Computed values

Zn3Ni2 [I4/mmm] | r2SCAN | magnetic moment per atom: 0.00 μB per atom
K3CuAu2As2 [C2/m] | r2SCAN+rVV10 | magnetic moment per atom: 0.00 μB per atom
CdK5P2 [P-3m1] | r2SCAN | magnetic moment per atom: 0.00 μB per atom
BaHg3Pb3 [R3m] | r2SCAN | magnetic moment per atom: 0.00 μB per atom
LiNiSi2 [Fm-3m] | r2SCAN | magnetic moment per atom: 0.00 μB per atom
RuCeC2 [Cmcm] | r2SCAN | magnetic moment per atom: 0.00 μB per atom
W4CsS8 [P-1] | r2SCAN+rVV10 | magnetic moment per atom: 0.00 μB per atom
YGeI [P-3m1] | r2SCAN+rVV10 | magnetic moment per atom: 0.00 μB per atom
GaPtGe [F-43m] | r2SCAN | magnetic moment per atom: 0.00 μB per atom
Zr3CuTe6 [P31m] | r2SCAN | magnetic moment per atom: 0.00 μB per atom
Pd2CuAl3 [P-3m1] | r2SCAN | magnetic moment per atom: 0.00 μB per atom
Cs2BeF4 (cesium tetrafluoroberyllate) [Pnma] | r2SCAN | magnetic moment per atom: 0.00 μB per atom
RbNa2BN2 [I4/mmm] | r2SCAN | magnetic moment per atom: 0.00 μB per atom
Tl2WO4 (thallium tungstate) [P-3m1] | r2SCAN | magnetic moment per atom: 0.00 μB per atom
NiHfSi [Pnma] | r2SCAN | magnetic moment per atom: 0.00 μB per atom
double perovskite barium indium niobate | r2SCAN | magnetic moment per atom: 0.00 μB per atom
Pb2BaBr2F4 [I4/mmm] | r2SCAN+rVV10 | magnetic moment per atom: 0.00 μB per atom
NbIrAg2S4 [R3m] | r2SCAN | magnetic moment per atom: 0.00 μB per atom
CsSnSb [P63mc] | r2SCAN | magnetic moment per atom: 0.00 μB per atom
ZnCdSi2O6 [C2/c] | r2SCAN | magnetic moment per atom: 0.00 μB per atom
AgNaH2S2 [P3m1] | r2SCAN | magnetic moment per atom: 0.00 μB per atom
Ni17Co3Nb3P6 [R3m] | r2SCAN | magnetic moment per atom: 0.00 μB per atom
Ca3CdTe4O12 [P-1] | r2SCAN | magnetic moment per atom: 0.00 μB per atom
KIO3 (potassium iodate) [P1] | r2SCAN | magnetic moment per atom: 0.00 μB per atom